Calculated properties

When Ba8CuIn2 (C2/m) is calculated with r²SCAN+rVV10, the formation energy is -0.23 eV per atom.
We ran r²SCAN on Hf3ZrC4 (Pm-3m) and found that its formation energy is -1.06 eV per atom.
When CdBeSe2 (I-42d) is calculated with r²SCAN+rVV10, the formation energy is -0.81 eV per atom.
When K2PtBr4 (P4/mmm) is calculated with r²SCAN, the formation energy is -1.30 eV per atom. Experimentally, it has a formation enthalpy of -923.4 kJ/mol.
When cubic pyrochlore Bi2Ti2O7 is calculated with HSE, the formation energy is -2.22 eV per atom.
We ran r²SCAN+rVV10 on sanmartinite (ZnWO4) and found that its formation energy is -2.19 eV per atom. As measured, it has a formation enthalpy of -293 kcal/mol, or -2.12 eV/atom (298 K).
When Na2NdP5O15 (Cc) is calculated with r²SCAN, the formation energy is -2.56 eV per atom.
When Tb5SnTe5 (C2/m) is calculated with r²SCAN+rVV10, the formation energy is -1.56 eV per atom.
We ran r²SCAN+rVV10 on CdInAlS4 (I-4) and found that its formation energy is -0.96 eV per atom.
We ran HSE on Ag2Al2Se3S (C2) and found that its formation energy is -0.80 eV per atom.
We ran r²SCAN on CuBe2GaSe4 (I-42m) and found that its formation energy is -0.73 eV per atom.
We ran r²SCANh on YScN2 (R-3m) and found that its formation energy is -2.03 eV per atom.
When La4BiTe7 (P-4m2) is calculated with r²SCAN+rVV10, the formation energy is -1.60 eV per atom.
When HgSnAs2 (I-42d) is calculated with r²SCAN+rVV10, the formation energy is -0.04 eV per atom.
We ran r²SCAN on TiNbSbO6 (P-1) and found that its formation energy is -2.64 eV per atom.
When Ba3In (P6_3/m) is calculated with GGA-PBEsol, the formation energy is -0.28 eV per atom.